DFT results

Task: estimate the DFT-HSE06 result for Ca7SnV8O16 (#5).
Answer: calculated band gap 2.76 eV

Q: What does DD-RSH-CAM with spin-orbit coupling give for Sc2Zr5O13 (#146)?
A: The calculated band gap is 6.55 eV.